Calculated properties

Crystal, Space group, System, Method, Result
tetragonal PbCsIF2, P4/mmm, -, AM05, minimum optical phonon frequency ω_min at the Γ point (imaginary modes negative) -79.36 cm^-1
Ni2Si5, P4/mmm, -, MACE-MPA-0 (machine-learned potential), minimum optical phonon frequency ω_min at the Γ point (imaginary modes negative) 38.02 cm^-1
rhombohedral GaBAsSb, R3m, -, PET-OMat-S (machine-learned potential), minimum optical phonon frequency ω_min at the Γ point (imaginary modes negative) 66.66 cm^-1
tetragonal CuO, P42/mmc, "under biaxial strain of +1.5% in the (001) plane, other dimensions fixed", PET-OMAD-S (machine-learned potential), minimum optical phonon frequency ω_min at the Γ point (imaginary modes negative) 163.8 cm^-1
LiAu2PbSn2, R3m, -, MACE-MPA-0 (machine-learned potential), minimum optical phonon frequency ω_min at the Γ point (imaginary modes negative) 30.87 cm^-1
tetragonal PbCdS2, P-4m2, constrained to the CdHgS2 lattice, r²SCAN, minimum optical phonon frequency ω_min at the Γ point (imaginary modes negative) -52.00 cm^-1
cubic AgRbF3, Pm-3m, -0.5% [111] uniaxial strain, LDA, minimum optical phonon frequency ω_min at the Γ point (imaginary modes negative) 74.68 cm^-1
MoSeTe, -, "isolated sheet, uniaxial strain εyy = +0.75%, y in-plane and ⊥ shortest lattice vector", GGA-PBE, minimum optical phonon frequency ω_min at the Γ point (imaginary modes negative) 132.7 cm^-1
monoclinic Sn2Ag3Au3, Pm, -, PET-OMat-S (machine-learned potential), minimum optical phonon frequency ω_min at the Γ point (imaginary modes negative) 12.44 cm^-1
YAlN2, P4/mmm, on the lattice of ScAlN2, GGA-PBEsol, minimum optical phonon frequency ω_min at the Γ point (imaginary modes negative) -389.4 cm^-1
GaAlN2, P3m1, -, PET-OMat-S (machine-learned potential), minimum optical phonon frequency ω_min at the Γ point (imaginary modes negative) 184.4 cm^-1
rhombohedral BiSbTe3, R3m, -, PBE+D3(BJ), minimum optical phonon frequency ω_min at the Γ point (imaginary modes negative) 46.64 cm^-1
hexagonal LiO, -, -1.5% equibiaxial strain in (0001), GGA-PBEsol, minimum optical phonon frequency ω_min at the Γ point (imaginary modes negative) 136.5 cm^-1; ε∞ (isotropic average) 3.225; long-wavelength index of refraction (isotropic average) 1.796; birefringence Δn (ne − no) 0.347
PtS2, P-3m1, -, LDA, minimum optical phonon frequency ω_min at the Γ point (imaginary modes negative) 298.2 cm^-1
rhombohedral IrRu5, R32, -, vdW-DF-C09, minimum optical phonon frequency ω_min at the Γ point (imaginary modes negative) 161.3 cm^-1
half-Heusler SnPtZr, -, -, r²SCAN, minimum optical phonon frequency ω_min at the Γ point (imaginary modes negative) 165.3 cm^-1; ε∞ (isotropic average) 15.59; long-wavelength index of refraction (isotropic average) 3.949; birefringence Δn (ne − no) 0.000
rhombohedral Ta2LiKO6, R3, -, SevenNet-l3i5+D3(BJ) (machine-learned potential), minimum optical phonon frequency ω_min at the Γ point (imaginary modes negative) 57.47 cm^-1
TaNbIr2, P4/mmm, +1.6% biaxial strain in the (001) plane, MACE-MPA-0 (machine-learned potential), minimum optical phonon frequency ω_min at the Γ point (imaginary modes negative) 68.65 cm^-1
HfZrGe2O8, C222, -, SevenNet-0+D3(BJ) (machine-learned potential), minimum optical phonon frequency ω_min at the Γ point (imaginary modes negative) 50.62 cm^-1
trigonal Tl2As2TiS6, P-3, -, GGA-PBE, minimum optical phonon frequency ω_min at the Γ point (imaginary modes negative) 32.62 cm^-1
cubic MoCaPb2O6, Fm-3m, -, PBE+U, minimum optical phonon frequency ω_min at the Γ point (imaginary modes negative) -188.3 cm^-1
AlGaO3, -, isolated sheet, GGA-PBE, minimum optical phonon frequency ω_min at the Γ point (imaginary modes negative) 54.02 cm^-1
TaNbC2, P-6m2, at 20 GPa, PET-OMAD-S (machine-learned potential), minimum optical phonon frequency ω_min at the Γ point (imaginary modes negative) 183.5 cm^-1
PbSi5N8, Pm, -, PET-MAD-S 1.6 (machine-learned potential), minimum optical phonon frequency ω_min at the Γ point (imaginary modes negative) 61.62 cm^-1